a-Si$_3$N$_4$ with 4.3 NH$_2$/nm² and 4.3 NH/nm², reaction N-H* + Ru(EtCp)2 → N-Ru(EtCp)* + EtCpH (Ru(EtCp)2 = bis(ethylcyclopentadienyl)ruthenium) at a full inhibitor layer of butanal (bound by butanal → C4H8O*; 0.9 per nm²), 1.16 nm² slab cell, gas phase at 10 Pa by transition-state theory on r²SCAN+rVV10 (remark: not checked against measurements; its edge-sharing tetrahedra may be unusually reactive; one patch of a glass that a learned potential made; the slab has a lower form; with estimated vibrations) → common logarithm of the net per-site reaction rate in s⁻¹ at 150 °C, competition from other reactions ignored -18.8, common logarithm of the net per-site reaction rate in s⁻¹ at 250 °C, competition from other reactions ignored -15.5, common logarithm of the net per-site reaction rate in s⁻¹ at 350 °C, competition from other reactions ignored -13.2
amorphous Al$_2$O$_3$ surface with an OH density of 7.2 nm⁻², reaction O-H* + MoO2Cl2 → O-MoO2Cl* + HCl at a full inhibitor layer of (dimethylamino)trimethylsilane (bound by SiMe3(NMe2) + H* → SiC3H9* + C2H7N; 2.7 per nm²), 1.11 nm² slab cell, gas phase at 10 Pa by transition-state theory on HSE06-D3(BJ)//r²SCAN+rVV10 (remark: not checked against measurements; one patch of a glass that a learned potential made; the slab has a lower form; with estimated vibrations) → common logarithm of the net per-site reaction rate in s⁻¹ at 250 °C, competition from other reactions ignored -1.9, common logarithm of the net per-site reaction rate in s⁻¹ at 400 °C, competition from other reactions ignored -1.7, common logarithm of the net per-site reaction rate in s⁻¹ at 550 °C, competition from other reactions ignored -1.5